Calculated properties

We ran PBEsol on HfMoSi (P3m1) and found that its min. optical phonon freq. at Γ (imag. as negative) is 127.0 1/cm, its ρph(300 K) in the ab plane is 36.05 uOhm cm, its phonon-limited electrical resistivity ρc at 300 K is 67.36 uOhm cm, its e-ph coupling constant is 0.715 and its mean free path of electrons at 300 K is 3.968 nm.